Simulation summary

crystal & symmetry & method & remark & result \\
\hline
Mo3Ni2 & C2/m & GGA-PBE & - & mean distance from Mo to its 8 nearest neighbours 2.630 Å \\
MoTe8W2Zr & Pm & PBE+D3(BJ) & - & mean distance from Mo to its 8 nearest neighbours 2.806 Å; mean distance from Zr to its 8 nearest neighbours 2.908 Å \\
Mo2Te8WZr & Pm & rVV10 & - & mean distance from Mo to its 8 nearest neighbours 2.873 Å; mean distance from W to its 8 nearest neighbours 2.853 Å \\
MoSnTe8Zr2 & P2/m & rVV10 & not the ground state & mean distance from Mo to its 8 nearest neighbours 3.066 Å; mean distance from Sn to its 8 nearest neighbours 3.234 Å \\